DFT results

At the r2SCAN+rVV10 level, orthorhombic W$_{15}$FeB$_{8}$ [Imm2] shows a density of states within about 0.4 eV of the Fermi level of 0.477 states/eV per atom, a spin polarisation near the Fermi level of -5.79 % and a largest spin moment on one atom of 2.461 μB.